- ZrSnSiGeO8 (space group I-4m2): SevenNet-0 (machine-learned potential) E_form -2.32 eV atom⁻¹
- strontium thallium oxide (SrTl2O2) (space group R-3m), ultrathin sheet, 1 layer thick: HSE06+D3 average nearest-neighbour interatomic distance 2.546 angstrom, thickness between the outermost atoms 5.950 angstrom, unit cell dimension a 3.590 angstrom
- indium bismuth oxide (InBiO2) (space group R-3m), Cd-for-In substitution (Cd_In), 1 out of 7: HSE03 D(E) averaged from about 0.4 eV below to about 0.4 eV above E_F 0.122 states/eV per atom
- Co-Ag-Cu compound Co2AgCu (space group I4/mmm), (100) slab, 3.6 Å thick: vdW-DF D(E) averaged from about 0.2 eV below to about 0.2 eV above E_F 1.167 states/eV per atom, maximum atom-resolved spin moment 1.824 Bohr magnetons
- Sr2UCu2S5 (space group C2/m), (010) surface, 3.9 Å film: r²SCAN surface energy γ 0.66 J m⁻²
- silver tin telluride (Ag2SnTe3) (space group Cmc21), (100) slab, 20.2 Å thick: r²SCAN computed direct band gap 0.542 eV
- calcium ruthenium iron silicide (CaRuFeSi2) (space group I-4m2), neutral vacant Ru site (Vac_Ru), cell size N_atoms = 25: HISS (remark: doubtful: the cells may be in different spin or electronic states, so their differences needn't come from the stated change) D(E) averaged from about 0.4 eV below to about 0.4 eV above E_F 0.263 states/eV per atom
- titanium chromium gallium sulfide (Ti2Cr2GaS8) (space group Imm2), neutral vacant Ti site (Vac_Ti), 26-atom simulation cell, with respect to the elemental phases: SCAN+rVV10 (remark: doubtful: it includes the strain energy of another functional's geometry) defect formation energy 6.01 eV
- La-Rh-Ga compound LaRhGa (space group P63/mmc), (11-20) slab, 8.7 Å thick: PET-OMAD-S (machine-learned potential) (remark: doubtful: the cells may differ in a second way, such as a distortion that only some of them made, so their differences needn't come from the stated change) surface energy γ 1.06 J m⁻²
- Ag2ZnSiO4 (space group Pc), Se substituting for Zn, 1 in 4: r²SCAN unit cell dimension a 5.602 angstrom, unit-cell edge length b 5.545 angstrom, length of lattice vector c 8.982 angstrom, mean distance between the dopant and its 4 nearest neighbours 2.154 angstrom, change in average atomic volume 1.918 %
- ZnGa2SiAs4 (space group I-42m): rVV10 VRH shear modulus G 39.81 GPa, E_Hill 98.27 GPa, C11 99.16 GPa, C12 42.15 GPa, C13 43.77 GPa, C33 97.05 GPa
- potassium strontium indium bromide (KSr2InBr6) (space group R3), neutral K on the Sr site (K_Sr) (site 2 of 2), cell size N_atoms = 30: HISS computed widest gap in the density of states around E_F 2.742 eV, computed energy gap between occupied and unoccupied states 1.097 eV, total spin moment per cell 1 Bohr magnetons, maximum atom-resolved spin moment 0.400 Bohr magnetons
- Ta-Co compound Ta2Co (space group I4/mcm), Mg-for-Co substitution (Mg_Co), 1 out of 8: GGA-PBEsol energy of substitution 3.36 eV
- ordered Ba0.75Sr0.25Po (space group Pm-3m): HSE volume 44.9 Å3/atom
- Ti2TaMo6 (space group C2/m), (001) surface, 8.2 Å film: rev-vdW-DF2 D(E) averaged from about 0.2 eV below to about 0.2 eV above E_F 1.022 states/eV per atom
- Rh-Pd compound RhPd8 (space group I4/mmm), (110) slab, 5.8 Å thick: r²SCAN surface energy γ 1.71 J m⁻²
- Au-Ag-In compound Au3Ag2In (space group Pmmn), (100) slab, 9.6 Å thick: r²SCAN electron work function 4.76 eV
- ZrSHBr, neutral S on the Br site (S_Br) in a sheet, cell size N_atoms = 48: optB86b-vdW (remark: doubtful) electron work function 6.80 eV
- Mg-Zr-Pd-Zn compound MgZrPdZn (space group F-43m), (110) slab, 18.3 Å thick: GGA-PBEsol D(E) averaged from about 0.2 eV below to about 0.2 eV above E_F 0.546 states/eV per atom
- Mg-Zn compound MgZn2 (space group C2/c), (001) slab, 4.8 Å thick: GGA-PBEsol D(E) averaged from about 0.2 eV below to about 0.2 eV above E_F 0.442 states/eV per atom
- yttrium aluminum carbide (YAlC) (space group Cmcm): TASK D(E) averaged from about 0.4 eV below to about 0.4 eV above E_F 0.112 states/eV per atom
- lutetium palladium silicide (LuPd2Si2) (space group I4/mmm), neutral vacant Pd site (Vac_Pd), cell size N_atoms = 25: optB88-vdW D(E) averaged from about 0.4 eV below to about 0.4 eV above E_F 0.467 states/eV per atom
- tantalum silicide (TaSi2) (space group P3212), Ga-for-Si substitution (Ga_Si), 1 out of 18: GGA-PBEsol D(E) averaged from about 0.4 eV below to about 0.4 eV above E_F 0.298 states/eV per atom
- Y-Pt-In compound Y3PtIn5 (space group P-62m): PET-OMat-S (machine-learned potential) volume 24.5 Å3/atom
- scandium nickel phosphide (Sc3Ni7P4) (space group C2/m): optB88-vdW D(E) averaged from about 0.4 eV below to about 0.4 eV above E_F 0.609 states/eV per atom
- NbTi2Si2C5 (space group P3m1), B-for-C substitution (B_C) (next to 3 Si and 1 Ti), 1 out of 15: BEEF-vdW D(E) averaged from about 0.4 eV below to about 0.4 eV above E_F 0.284 states/eV per atom
- Pt-Ni compound Pt4Ni5, slab cut parallel to the (100) plane, roughly 8 Å in thickness, a {110} face of the cubic parent, outermost nickel substituted with iron: r²SCAN net magnetization 1.17 μ_B/atom
- hafnium zirconium carbide (HfZr2C3), slab cut parallel to the (10-10) plane, roughly 11 Å in thickness, a {211} face of the cubic parent, outermost carbon substituted with boron: HSE D(E) averaged from about 0.2 eV below to about 0.2 eV above E_F 0.150 states/eV per atom
- MAX-phase Ta2GaC, La-for-Ta substitution (La_Ta), 1 out of 16: r²SCAN+SOC D(E) averaged from about 0.4 eV below to about 0.4 eV above E_F 0.352 states/eV per atom
- ScTi3 (space group P63/mmc): OFR2 D(E) averaged from about 0.4 eV below to about 0.4 eV above E_F 1.223 states/eV per atom
- ordered In2.5Ga0.5N2Sb (space group Cm): PET-OMat-S (machine-learned potential) bulk modulus 77 GPa
- Sr3MgIn (space group Cmcm): GGA-PBEsol D(E) averaged from about 0.2 eV below to about 0.2 eV above E_F 0.691 states/eV per atom, VRH shear modulus G 14.67 GPa, E_Hill 35.70 GPa, Poisson's ratio (Voigt–Reuss–Hill average) 0.217, longitudinal acoustic velocity (polycrystalline average) 3.344 km/s, transverse elastic wave velocity in the polycrystal 2.011 km/s